First-principles data

crystal & symmetry & system & theory & lowest optical phonon at the zone centre (negative if imaginary) [cm⁻¹] \\
\hline
HfGeO4 & Cmmm & +2% biaxial strain in the (001) plane & r2SCAN & 149.6 \\